Crystal & Space group & System & Functional & Remark & m$_e$* [m0] \\
\hline
BiSbBr6 & C2 & - & PBE+D3(BJ) & - & 0.61 \\
orthorhombic Na4SeSO8 & F222 & - & WC & - & 0.71 \\
r-BN & - & freestanding sheet, 3 layers & DFT-LDA & - & 0.49 \\
Ti$_2$CO$_2$ & I$\bar{4}$m2, tetragonal & freestanding sheet, 2 layers & GLLB-SC & - & 0.50 \\
In$_3$AlO$_6$ & R3, rhombohedral & - & DFT (PBEsol) & - & 0.21 \\
BiSbSe$_3$ & R3m, rhombohedral & - & GLLB-SC & doubtful: the gap is so narrow that the bands may be inverted & 0.11 \\
HfGeSi$_4$N$_8$ & I$\bar{4}$, tetragonal & - & DFT (PBE) & - & 0.49 \\
SnGeSi$_8$C$_{10}$ & P1, triclinic & - & WC & doubtful & 0.30 \\